DFT results

amorphous InGaZnO4 (cooled at 270 K/ps), O atom (bonded to 2 In, 1 Ga and 1 Zn; 3.48 Å from the defect) at interstitial H (charge +1; as a hydroxyl; nearest metals In at 2.7 Å, Zn at 2.8 Å, In at 2.8 Å, In at 3.1 Å and In at 3.1 Å)
functional: r2SCAN meta-GGA
remark: not checked against measurements; a learned potential made the glass; includes a lasting rearrangement of the glass; without the cell's charged background, about 0.2 eV higher per unit of positive charge; with the core hole its sign may differ
initial-state chemical shift of the O 1s binding energy from its mean in the defect-free film: 0.24 eV
O 1s binding energy shift without final-state effects, relative to the same atom in the absence of the defect: -0.12 eV